Calculated properties

At the MACE-MPA-0 (machine-learned potential) level, a 2D form of NbO2 (No. 194) (1L nanosheet) (remark: doubtful: it includes the strain energy of another functional's geometry) shows an enthalpy of formation of -2.3 eV per atom.